DFT results

crystal	case	functional	remark	core-level In 3d5/2 binding energy (from the vacuum level of the adsorbate-free surface, calibrated to one measured line) [eV]
bare InAs(110)	surface In atom (bonded to 3 As, and to O of the adsorbate; 0.6 Å below the adsorbate-free surface's top heavy atom; one of 2 alike) beside the adsorbed product of the step MoO2Cl2 → MoO2Cl* + Cl*, coverage 0.64 per nm²	HSE06 ΔSCF on r²SCAN+rVV10 geometries	its lab check passed, but had no case like this; its calibration, in a metal, may not carry over; the product may have lower forms	449.08
clean (110) surface of InP	surface In atom (bonded to 3 P, and to F of the adsorbate; 0.3 Å below the adsorbate-free surface's top heavy atom) beside reacted ClF3 (split into Cl (on In and P), 2 × F (on In) and F (on P)), areal coverage of 0.68 per square nanometer	PBEsol ΔSCF on r²SCAN+rVV10 geometries	its lab check passed, but had no case like this; its calibration, in a metal, may not carry over; other products may be lower	449.24